Computed values

formula	space group	system	theory	remark	result
gas-phase ion-pair formation e⁻ + VHEt3 → VHEt2⁺ (rearranged) + C2H5⁻ + e⁻	-	-	B2GP-PLYP-D3(BJ)//ωB97X-D3(BJ)	not checked against measurements; a ground state's spin is unsure	thermochemical threshold at 0 K 8.83 eV
surface reaction SiICH₃* → CH₃* + SiI* on tetragonal MoSi₂(110) (Mo/Si termination)	-	-	optB88-vdW//rev-vdW-DF2	not checked against measurements	reaction energy for separately adsorbed reactants and products 0.35 eV
initially bare amorphous HfO2, then modified (O replaced by 2 Br: 0.8 per nm²)	-	recoil ejection of Br from the surface, kick along the outward normal to the Br atom, which has 2 Br-Hf bonds to the surface and lies 0.40 Å below the highest atom, 1.19 nm² cell at 0 K	r2SCAN molecular dynamics	not checked against measurements; the fragment may still share charge with the slab where its flight was stopped; a learned potential made the glass	estimated asymptotic outward kinetic energy of Br for an initial recoil energy of 6.696 eV 0.35 eV
4H-SiC	P63mc	Al on Si's site next to Si on C's site, 4H polytype, charge 0, spin 1/2, on the quasi-cubic site of C and the quasi-cubic site of Si, about C3v symmetry, nucleus: Al with 3 C at 1.93 Å and 1 Si at 2.36 Å, part of the defect, 2.36 Å from the atom with the most spin	PBEsol on HSE06 geometries	-	²⁷Al nuclear quadrupole coupling constant (NQCC) 17.7 MHz; site spin magnetisation (Voronoi-cell integration) 0.106 electrons